## fluorine-passivated Si(100)-2×1 surface with a single F on every dimer atom, Cl atom (bonded to Si of the surface) of reacted AlCl3 (split into AlCl2F (with F from the slab, on F) and Cl (on Si)), surface coverage 0.85 nm⁻²
PBEsol ΔSCF on r2SCAN+rVV10 geometries results
remark: its lab check passed, but had no case like this; other products may be lower
Cl 2p3/2 BE (vs. E_vac of the adsorbate-free surface, one-point calibration to experiment): 205.36 eV

## bare (100) face of TiN, bis(ethylcyclopentadienyl)ruthenium adsorbed on a full inhibitor layer of methanethiol (bound by MeSH → CH3S* + ½ H2; 6.2 per nm²), 1.78 nm² supercell, gas pressure 10 Pa
transition-state theory on r2SCAN+rVV10 results
remark: not checked against measurements; with estimated vibrations
log10(θ) at adsorption-desorption equilibrium for the intact molecule, 250 °C, reactions ignored: -7.8

## Ga(OH)2(H2O)-AsH2 + H2O2 reaction in water (Ga–As bond oxidation, cluster model of GaAs), 1 further explicit water, etchant at 1 mol/L, an alternative to the lowest path found, multistep oxidation
LC-ωPBE-D3(BJ)/SMD//B3LYP-D4 results
remark: this method missed its lab check; rough, as a constrained structure stands in for a saddle; the metal has fewer neighbors than in many solids, so may react far more easily than its film; the metal may hold too few waters; ωB97M-V's barriers on metals are below measured ones
free energy of activation ΔG_act (25 °C, max. rise from reactants or any prior minimum): 136.5 kJ/mol

## amorphous indium gallium zinc oxide with an atomic ratio of In:Ga:Zn = 10:1:1, O atom (bonded to 4 In at 2.15 to 2.30 Å), non-defective cell, melt-quench realization 3
LAK on r2SCAN geometries results
remark: such values missed their lab check; a learned potential made the glass
¹⁷O quadrupolar coupling constant C_Q: -1.17 MHz

## WRh3 [P63/mmc], after r2SCAN structural relaxation
r2SCAN + spin-orbit coupling + Boltzmann transport with a constant mean free path results
remark: the same calculation in r2SCAN missed its lab check
ordinary R_H (B ∥ a, B → 0, 295 K): 0.618 ×10⁻¹⁰ m³/C
low-field ordinary R_H (295 K, H ∥ c): 2.62 ×10⁻¹⁰ m³/C
ordinary Hall coefficient R_0 in the weak-field limit at 295 K, averaged over directions (negative for electron-like carriers): 1.29 ×10⁻¹⁰ m³/C

## the gas-phase dissociation SnMe2(OH)2⁻ → SnMe(OH)2 + CH3⁻
ωB97M-V//ωB97X-D3(BJ) results
remark: not checked against measurements
E_diss at 0 K: 2.86 eV

## bare RuAl(110), Cl atom (in Cl4Mo; bonded to Mo, and to Al of the surface) of reacted MoCl5 (split into Cl4Mo (on Al and Ru) and Cl (on Al and Ru)), coverage 1.00 per nm²
r2SCAN ΔSCF on r2SCAN+rVV10 geometries results
remark: not checked against measurements; other products may be lower
Cl 2p3/2 XPS chemical shift referenced to Cl bonded to H in the free HCl molecule after addition of the adsorbate-free surface's work function: -4.02 eV
Cl 2p3/2 binding-energy shift excluding final-state relaxation, relative to Cl bound to H in gaseous HCl and aligned to the vacuum level by adding the adsorbate-free work function: 0.21 eV
final-state contribution to the Cl 2p3/2 core-level shift relative to Cl bonded to H in gas-phase HCl, with the work function of the adsorbate-free surface added: -4.23 eV

## clean Si(001)-2×1, calculated in a cell of four dimers, neutral C atom on Si's site, 1.18 nm² supercell
r2SCAN+rVV10 results
remark: its k-points omit Γ, so the gap may be too wide
highest occupied level of the slab (with C in the third atomic layer (between the dimer rows), relative to vacuum): -5.23 eV
lowest unoccupied level of the slab (with C in the third atomic layer (between the dimer rows), relative to vacuum): -4.90 eV
highest occupied level of the slab (with C in the third atomic layer (under a dimer row), relative to vacuum): -5.32 eV
lowest unoccupied level of the slab (with C in the third atomic layer (under a dimer row), relative to vacuum): -4.88 eV

## amorphous HfO2 with 6.7 OH per nm² plus the O-MoO2Cl* groups left by O-H* + MoO2Cl2 → O-MoO2Cl* + HCl, H2 adsorbed, 1.19 nm² supercell
r2SCAN+rVV10 results
remark: one patch of a glass that a learned potential made
shift in the slab cell's dipole moment caused by adsorption (positive end towards vacuum counted as positive): 0.01 e Å
ΔE_ZPE of adsorption: 0.05 eV
entropy change upon adsorption within the harmonic approximation, T = 250 °C, p = 1 bar: -72 J/(mol K)

## a-InGaZnO4, O atom (neighbours Ga at 1.84 Å (which has 5 O), In at 2.09 Å (5 O), In at 2.13 Å (6 O); 2.51 Å from the defect) at interstitial H (charge -1; as H on metal; nearest metals Ga at 1.8 Å, In at 2.0 Å, Ga at 2.9 Å, In at 2.9 Å and In at 3.0 Å)
LAK ΔSCF on r2SCAN geometries results
remark: not checked against measurements; a learned potential made the glass; usually not the lowest form at this charge; without the cell's charged background, about 0.2 eV higher per unit of positive charge
O 1s BE shift vs. mean O BE of the defect-free film: -0.53 eV

## one Mg atom on a free-standing graphene membrane with a F-terminated nanopore made by removing one six-membered ring, with 6 rim atoms bearing one F each, initial adsorption site, periodic layer of 72 atoms per supercell
r2SCAN+rVV10 results
φ on the metal-atom side: 3.56 eV

## amorphous indium gallium zinc oxide with an atomic ratio of In:Ga:Zn = 1:4:1, In atom (with a share of the trapped electrons; neighbours O at 2.10, 2.12, 2.16 and 2.35 Å; nearest metal Ga at 2.74 Å; 1.77 Å from the defect) at an O vacancy holding one H (charge -1; as H on metal; the missing O was bonded to 1 In and 2 Ga; nearest metals Ga at 1.7 Å, In at 1.8 Å, Ga at 2.3 Å, Ga at 3.2 Å and Ga at 3.3 Å)
r2SCAN ΔSCF results
remark: not checked against measurements; a learned potential made the glass; metals trap two of the electrons, and in HSE06 such forms are almost never as stable as charge +1; without the cell's charged background, about 0.2 eV higher per unit of positive charge
In 3d BE shift vs. mean In BE of the defect-free film: -0.49 eV

## Ni/Si-terminated NiSi(010) with one Si atom 5.0 Å below the surface replaced by C, c > a > b cell setting
rev-vdW-DF2 results
remark: this method missed its lab check on pure metals
substitution energy E_subst with CH4 gas minus 2 H2 as the C source and solid Si as the Si sink: 4.10 eV

## pristine Ru(0001), reaction RuO4 → RuO3* + O* at a full inhibitor layer of methanethiol (bound by MeSH → CH3S* + ½ H2; 6.3 per nm²), 1.57 nm² supercell
rev-vdW-DF2//r2SCAN+rVV10 results
remark: not checked against measurements; other bonds change too; the inhibitors move aside, over an unknown barrier
ΔE_rxn (separated reactants → adsorbed products): -2.73 eV

## cubic perovskite SrTiO3, Zr_Ti
DD-RSH-CAM results
remark: this charge state isn't settled
minimum Zr–O interatomic distance in charge state +2: 1.94 Å
off-centre displacement of the Zr atom at charge +2: 0.21 Å
minimum Zr–O interatomic distance in charge state +1: 2.04 Å
off-centre displacement of the Zr atom at charge +1: 0.03 Å
minimum Zr–O interatomic distance in charge state 0: 2.04 Å
off-centre displacement of the Zr atom at charge 0: 0.00 Å

## the gas-phase dissociative ionization e⁻ + SiCl2(NMe3) → SiCl(NMe3) + Cl⁺ + 2 e⁻
CCSD(T)//ωB97X-D3(BJ) results
remark: not checked against measurements
reaction threshold energy from thermochemistry at 0 K: 17.32 eV

## H at the Σ5 (210)[001] symmetric tilt grain boundary in bcc W, most stable interstitial site, one solute atom per 0.90 nm²
r²SCAN results
remark: this method missed its lab check
segregation energy from interstitial solution in bulk tungsten (negative when the solute is bound): -1.03 eV

## C15 ZrMo2 [Fd-3m], (111)-oriented single crystal, current in the (111) plane at 90° to [10-1], completely diffuse boundary scattering at the surfaces
r2SCAN + a Boltzmann size-effect model results
remark: not checked against measurements; its bulk resistivity comes from a calculation that missed its lab check
film resistivity ρ at t = 5 nm, T = 295 K: 22.4 μΩ·cm
film resistivity ρ at t = 10 nm, T = 295 K: 17.9 μΩ·cm
film resistivity ρ at t = 20 nm, T = 295 K: 15.4 μΩ·cm

## ZrO2 (amorphous), reaction Zr-O + H2O → Zr-OH + H-O of one molecule with one Zr-O bond, one bond chosen as representative, 2.02 Å long, coordination 7 O at the attacked Zr and 3 Zr at the leaving O, angles to the bond at that O 107° and 145°
r2SCAN+rVV10 results
remark: not checked against measurements; a learned potential made the glass; other bonds change too; the search is unsure in glasses with a metal
pre-reactive complex energy relative to the separated reactants (free molecule and empty glass): 0.49 eV

## free-standing (110) slab of nonpolar orthorhombic (Pbcn) Hf0.5Zr0.5O2 with 6 cation layers, orientation given in the axes of a 5.0 × 5.7 × 5.2 Å cell, Hf planes alternating with Zr planes, both faces clean
one-shot HSE06 on r2SCAN+rVV10 orbitals and geometries results
remark: not checked against measurements
E_surf (mean of both faces): 1.42 J/m2
excess energy over the monoclinic bulk crystal (space group P21/c): 372.5 meV per cation
bulk energy difference ΔE, parent phase minus monoclinic (P21/c) phase: 82.6 meV per cation

## BPSG dielectric containing three boron and two phosphorus atoms per 14 silicon atoms (represented by Si28B6P4O75), one Ne atom, deepest energy well in a single cell, centered 3.05 Å from the closest atom of the undisturbed matrix, with a closest contact of 3.05 Å between Ne and O
r2SCAN+rVV10 results
remark: not checked against measurements; the glass is a bond-switching model
incorporation energy relative to the isolated gas species (negative if bound): -0.18 eV
ZPE correction to E_sol: 0.01 eV

## β-Si3N4(0001) with 6.0 OH and 6.0 NH per nm², reaction N-H* + Hf(NMe2)4 → N-Hf(NMe2)3* + HNMe2 (Hf(NMe2)4 = tetrakis(dimethylamido)hafnium), 1.50 nm² cell
ωB97M-V//r2SCAN+rVV10 results
remark: r2SCAN+rVV10 missed its lab check on barriers; from a constrained structure, not a true saddle; the slab has a lower form
activation barrier from the adsorbed state: 0.65 eV
apparent activation energy relative to the separated reactants: -0.40 eV

## Ta2N [P-31m], Ni_Ta
RPBE on r2SCAN geometries results
remark: not checked against measurements
Ni impurity formation energy, referenced to bulk Ni and bulk Ta: 2.01 eV

## cassiterite (SnO2), (F_O + N_O) complex, net charge 0 e
r²SCAN results
remark: such values missed their lab check, which had only other elements
initial-state Sn 3d core-level shift (CLS) in binding energy vs. pristine bulk, mean over 2 atoms 1.7 Å from the defect centre: -0.03 eV
initial-state Sn 3d BE shift vs. pristine bulk (one atom, 3.4 Å from defect center): -0.29 eV
initial-state Sn 3d BE shift vs. pristine bulk (one atom, 3.5 Å from defect center): 0.32 eV

## amorphous SiO2 (densified), one HF molecule, deepest energy well in a single cell, centered 2.82 Å from the closest atom of the undisturbed matrix, with a closest contact of 1.80 Å between H and O
rev-vdW-DF2 on r2SCAN+rVV10 geometries results
remark: not checked against measurements; the glass is a bond-switching model
incorporation energy relative to the isolated gas species (negative if bound): -0.45 eV

## titanium adatom layer on the silicon-terminated (111) surface of TiSi2 in the C54 structure, surface cell area 1.36 nm²
optB88-vdW//rev-vdW-DF2 results
remark: not checked against measurements; lies above a mixture of thinner and denser layers in rev-vdW-DF2; the program warned about an electronic state
integral formation energy per adsorbate at 4.4 nm⁻², Ti(s) reference: -0.12 eV

## ferroelectric t-BaTiO3(001) (P4mm) between (001)-oriented rhodium plates with no voltage across them, 17 cation planes thick, ending in BaO, fcc Rh strained to fit the film, abrupt single-domain model, planes counted from the interface that the polarization points away from
r2SCAN+rVV10 results
remark: not checked against measurements
plane-resolved DOS at E = E_F in cation plane no. 1: 0.036 per eV per cation
plane-resolved DOS at E = E_F in cation plane no. 2: 0.024 per eV per cation
plane-resolved DOS at E = E_F in cation plane no. 3: 0.00042 per eV per cation
plane-resolved DOS at E = E_F in cation plane no. 4: 0.0013 per eV per cation
plane-resolved DOS at E = E_F in cation plane no. 5: 1.4e-05 per eV per cation
plane-resolved DOS at E = E_F in cation plane no. 6: 8.3e-05 per eV per cation

## single Pt dopant replacing a host atom 4.3 Å under the Rh(111) surface
r2SCAN+rVV10 on rescaled rev-vdW-DF2 geometries results
remark: the same calculation in rev-vdW-DF2 missed its lab check on pure metals; the slab may have a lower magnetic state
Pt-for-Rh substitution energy vs. solid platinum and rhodium: -0.09 eV

## C [Fd-3m], C_i, most stable configuration of each charge state
DD-r2SCAN results
Ω_rel for q = -1 with E_F at the valence-band maximum: 10.9 Å^3
V_rel (q = -1, E_F = CBM): 10.0 Å^3
minimum dE_f/dε over defect orientations for biaxial tensile strain in the (001) plane, q = -1, E_F at the VBM: -782 meV/%
biaxial strain coefficient of the defect formation energy ((001) plane, tensile positive), highest value over all orientations, charge state -1, Fermi energy at the valence-band edge: -146 meV/%
dE_f/dε for uniaxial stress ∥ [110] (ε > 0 in tension, q = -1, E_F = E_VBM, min. over orientations): -387 meV/%
max. dE_f/dε over orientations (uniaxial stress ∥ [110], tensile ε > 0, q = -1, E_F = E_VBM): -72 meV/%

## Rh(111) under a methylated silica monolayer that faces it with 4 metal-bound oxygens per Si8O12 cell, a proxy for a low-k dielectric
RPA results
remark: not checked against measurements; an idealized interface; sensitive to the k-points
energy gained as the hydroxylated monolayer bonds to the metal and releases H2 (positive if favorable): 0.004 J/m²

## monolayer MoSe2 sandwiched between two WSe2 monolayers in AbA BcB CbC registry (lettered from the bottom), stacking sequence read from the bottom up, capital letters denote anions, lattice-matched by strain
rev-vdW-DF2 results
remark: not checked against measurements
calculated band gap E_g: 1.09 eV

## dissociation of adsorbed CHCHCHC into CHCHCC* and H* on Al-terminated Al3Ti(110)
rev-vdW-DF2 results
remark: this method missed its lab check
activation barrier relative to the adsorbed reactant: 0.96 eV